bare Mo(110) vs. a-SiO2 (4.1 OH/nm²), initial uptake of bis(tert-butylimido)bis(dimethylamido)molybdenum after the inhibitor bis(dimethylamino)dimethylsilane (100 Pa; a full layer wherever it stays), precursor pressure of 10 Pa / transition-state theory on rev-vdW-DF2//r2SCAN+rVV10 (no better than guessing on published processes) (remark: this method missed its lab check on sticking probabilities; first steps on ideal surfaces, not a film's selectivity; one patch of a glass that a learned potential made; the slab has a lower form; this approach missed its lab check on selectivity; uptake on Mo(110) is rough; uptake on SiO2 is rough) / log10 of the ratio of the uptake rate on Mo(110) to that on SiO2 at 150 °C: -27.3 / log10 of the ratio of the uptake rate on Mo(110) to that on SiO2 at 250 °C: -21.7